Simulation summary

Task: estimate the derived from AMSET without the carriers' screening of phonons (r2SCAN's bands fitted to HSE06's, with spin-orbit coupling), and from the phonons' Boltzmann equation (r2SCAN+rVV10) result for Al2BiP [I-42d].
Answer: peak figure of merit with electrons at 900 K for the lattice scaled from 300 K 0.413

Q: What does derived from AMSET without the carriers' screening of phonons (r2SCAN's bands fitted to HSE06's, with spin-orbit coupling), and from the phonons' Boltzmann equation (r2SCAN+rVV10) give for Cs2SnSe3 [C2/m, #12]?
A: The peak figure of merit with electrons at 900 K for the lattice scaled from 300 K is 0.532.